- reaction Sc(N(CH3)2)2* + H* → Sc(N(CH3)2)* + HN(CH3)2* on Al/Sc-terminated Al3Sc(111): optB88-vdW//rev-vdW-DF2 (remark: the same calculation in rev-vdW-DF2 missed its lab check; the saddle is only one stage's, and another may be higher; DFT didn't follow the whole path) activation energy relative to the separately adsorbed reactants 1.37 eV
- dehydrated surface of amorphous SiO$_2$ bearing strained, exposed Si centers and 1.4 free OH groups per square nanometer, reaction BCl3 → BCl2* + Cl*, slab cell with a surface area of 1.45 nm²: rev-vdW-DF2//r2SCAN+rVV10 (remark: not checked against measurements; one patch of a glass that a learned potential made; the slab has a lower form) final-state energy with products adsorbed, relative to reactants at infinite separation -1.67 eV
- the reaction Ni(CH3N(CH3)CH2C(CH3)O)* → Ni* + CH3N(CH3)CH2C(CH3)O* on Si-terminated NiSi2(111): r2SCAN+rVV10//rev-vdW-DF2 (remark: this method puts whole depositions too far uphill) energy of reaction with all species adsorbed separately 0.06 eV
- gaseous Ti(NH2)3, name: triamidotitanium: CCSD(T)//ωB97X-D3(BJ) (remark: not checked against measurements) ionization energy without geometry relaxation 6.48 eV, adiabatic ionisation potential (AIP) 6.39 eV
- InGaZnO$_4$ (amorphous, low density, 4.75 g/cm³), O atom (bonded to 2 In and 2 Zn at 1.95 to 2.20 Å), defect-free, melt-quenched sample 4: r²SCAN (remark: such values missed their lab check; a learned potential made the glass) ¹⁷O QCC (C_Q) -1.24 MHz, electric field gradient asymmetry parameter 0.27
- non-crystalline RuO$_2$ skin on Ru(0001) carrying 3.8 OH groups per nm² (native oxide of ruthenium, modelled), reaction O-H* + RuO4 → O* and (RuO4·H)*, slab cell with a surface area of 1.57 nm²: rev-vdW-DF2//r2SCAN+rVV10 (remark: not checked against measurements; its electronic state is in doubt; one patch of a glass that a learned potential made; other bonds change too) final-state energy with products adsorbed, relative to reactants at infinite separation -0.87 eV
- gas-phase reaction WBr6 + H2 → WHBr5 + HBr: CCSD(T)//ωB97M-V (remark: not checked against measurements) ΔH^‡ at 298 K for one step, referenced to isolated reactants 88.8 kJ/mol
- cubic boron nitride in F$\bar{4}$3m, no. 216, antiphase boundary with (110) as its boundary plane, laterally shifted from the ideal geometry, p = 10×10²⁰ cm⁻³: PBEsol on r2SCAN geometries (remark: not checked against measurements) planar fault energy 5448 mJ/m²
- nitrogen substituting for oxygen in amorphous Ga$_2$O$_3$, O site, d(Ga–O) = 1.90, 1.90, 1.98 Å in the defect-free cell, E$_F$ = E$_{CBM}$, chemical potentials from ½N$_2$ and ½O$_2$: r²SCAN (remark: a learned potential made the glass; not checked against measurements, and a related check on crystals missed; a single hole may be bound too weakly; one site in one model) formation energy in charge state 0 4.51 eV
- 4H-SiC in P63mc, F on C's site next to a vacancy of Si, 4H polytype, charge 0, spin 1/2, on the hexagonal site of C and the quasi-cubic site of Si, about C1 symmetry, nucleus: Si with 4 C at 1.83 to 1.90 Å, 1.83 Å from the atom with the most spin, the highest in isotropic coupling's size of 3 such: DD-PBE0 on HSE06 geometries (remark: the isotropic part lacks core polarization) ²⁹Si Fermi contact term 28.3 MHz, ²⁹Si anisotropic HFCC A$_{aniso}$ (A∥ = A$_{iso}$ + 2A_aniso) 0.82 MHz
- EI fragmentation MgCl(NH$_2$) + e⁻ → [NH$_2$]⁺ + MgCl + 2e⁻ (gas phase): ωB97M-V//ωB97X-D3(BJ) (remark: not checked against measurements) 0 K thermochemical threshold energy 14.72 eV
- aqueous conversion of [TaO(NH3)(OH)3(H2O)] (distorted octahedral, singlet) to [Ta(NH3)(OH)5] (octahedral, singlet), H₂O(l) used to balance the equation: r2SCAN-D4/SMD//B3LYP-D4 with no outer waters (remark: not checked against measurements) standard Gibbs free energy change at 25 °C -9.5 kJ/mol